Computed values

InAlN2 (R3m) by PBE -> unit-cell edge length a 3.330 Å, cell length c 16.55 Å, density ρ 5.322 g/cc, mean distance to the closest neighbouring atom 1.965 Å, smallest separation between any indium atom and another atom 2.119 Å
Zn2SSe (R3m), +1.2% uniaxial strain along [0001] by PBE -> volume 22.1 Å3/atom
ScYTi2O6 (R32), at 4.5 GPa by LDA -> total magnetic moment per atom 0.14 Bohr magnetons per atom
Zr3SiO8 (P-43m), +3.6% uniaxial strain along [110] by GLLB-SC (remark: doubtful) -> m_h* (harmonic average over directions) 3.923 m_e
SiGe (P3m1) by GFN1-xTB (tight binding) -> elastic-constant Debye temperature T_D 386.5 K
Ba2Ti2Co2As4O (I4/mmm), +1.2% biaxial strain in the (001) plane by PBE -> unit-cell edge length a 4.087 Å, cell length c 26.71 Å, density ρ 5.985 g/cc, mean distance to the closest neighbouring atom 2.524 Å, d_min(Ti–first shell) 2.043 Å, distance from Ti to its farthest first-shell neighbor 2.043 Å
Al3Ni (Pm-3m) by PBE -> B_0 112 GPa
beta-Ti3Au (Pm-3n) by r²SCAN -> average DOS within approximately ±0.2 eV of the Fermi level 0.895 states/eV per atom
rocksalt lanthanum phosphide (Fm-3m), -1.5% biaxial strain in the (001) plane by PBE+D3(BJ) (remark: without LO-TO splitting) -> top zone-centre optical mode 206 cm-1
cubic perovskite lanthanum aluminate, -3% uniaxial strain along [111] by LDA -> softest optical mode frequency at q = 0 (negative if unstable) 161.3 cm-1
YAP (yttrium orthoaluminate) by PBEsol -> ΔH_f -3.47 eV atom⁻¹ [experiment: formation enthalpy = -1813.4 kJ/mol (perovskite, 298 K)]
LaYSc2O6 (Cm), +2% biaxial strain in the (001) plane, other dimensions held by LDA -> mean distance to the closest neighbouring atom 2.092 Å, d_min(Sc–first shell) 1.970 Å, distance from Sc to its farthest first-shell neighbor 2.223 Å
RbKHgO2 (I4mm) by PBEsol -> theoretical bandgap energy 2.02 eV
Y2TaAsO8 (Cm), on the lattice of Y2TaPO8 by LDA -> theoretical bandgap energy 2.58 eV
AgZr2 (I4/mmm) by PBE -> average DOS within approximately ±0.2 eV of the Fermi level 0.632 states/eV per atom, mean carrier speed at the Fermi energy 4.044 10⁵ m/s
PbCdSSe (R3m), at 4 GPa by LDA (VWN) -> CBM effective mass 0.20 m_e
RuAl (ruthenium aluminide) (P2_13) by LDA -> density ρ 7.890 g/cc, mean distance to the closest neighbouring atom 2.434 Å, unit-cell edge length a 4.759 Å, average distance from the Al site to its 13 nearest neighbors 2.731 Å [experiment: RuAl (B2, Pm-3m): density = 7.95 g/cm³]
H2TeO3 (P1), at 10 GPa by AM05 -> CBM effective mass 0.69 m_e
HfSe2 (P63/mmc) by optB88-vdW (remark: doubtful) -> average DOS within approximately ±0.2 eV of the Fermi level 0.105 states/eV per atom
Cu6Ir3Pt (P-6m2), at 6 GPa by r²SCAN+SOC -> average DOS within approximately ±0.2 eV of the Fermi level 0.815 states/eV per atom
TiTa (Pm-3m) by r²SCAN (remark: doubtful: it includes the strain energy of another functional's geometry) -> E − E(P-6m2) -22.27 meV per atom
SrCaTiZrO6 (F-43m) by TPSS (remark: doubtful) -> m_h* (harmonic average over directions) 1.225 m_e
La2ScFeO6 (R-3), at 5 GPa by PBEsol+U -> maximum local spin moment 4.077 μ_B
CdHgS2 (P3m1) by optB88-vdW -> B_0 55 GPa